Simulation summary

Calculations on monoclinic Sr<sub>2</sub>SnO<sub>4</sub> (strontium orthostannate) [P2<sub>1</sub>/c, monoclinic] (uniaxial strain ε = +0.8% along [010]) with DFT-r2SCAN yield an electron effective mass m* of 0.41 m₀. Calculations on tetragonal Fe2 Ni1 Pd1 Sn4 Ta4 [I-4, tetragonal] with MACE-MPA-0 (machine-learned potential) yield a volume per atom of 18.1 Å³ per atom. With DFT-PBEsol, we obtain for corundum-type In2O3 [R-3c] (+1.5% shear strain between [0001] and [1-100]) a strain energy of 0.543 meV/atom and a shear stress σ<sub>s</sub> of 0.909 GPa. Calculations on monoclinic C<sub>18</sub>H<sub>8</sub>N<sub>4</sub>Te<sub>2</sub> [C2/m, monoclinic] (+2% (001) biaxial strain) with HISS yield a calculated band gap E<sub>g</sub> of 0.00 eV.